Calculated properties

SiO2 on the polar faces of 4H-SiC (model 4), C atom (bonded to 4 Si at 1.85 to 1.90 Å; 2.6 Å from the defect's centre; 1.4 Å into the 4H-SiC from the interface at the Si face (0001) of 4H-SiC) at a C dangling bond (backed by three Si, a C adatom on the hollow site) (charge 0; spin moment 1 μB; 0.4 Å into the amorphous SiO2 from the interface at the Si face (0001) of 4H-SiC) in a stack
functional: HSE06
remark: one small model of the interface
IAO-derived net atomic charge q(C) in the ground state: -1.10 e